Calculated properties

compound; symmetry; functional; product of λ and the phonons' mean square energy in r2SCAN, with any correction for spin-orbit coupling [meV²]; logarithmic mean energy of the phonons that couple in r2SCAN, with any correction for spin-orbit coupling [meV]
P3Sn; R-3m; Eliashberg theory (on r2SCAN's linear response, with PBEsol's spin-orbit correction); 225; 17.7
Mg5Tl2; Ibam; Eliashberg theory (on r2SCAN's linear response, with PBEsol's spin-orbit correction); 106; 9.8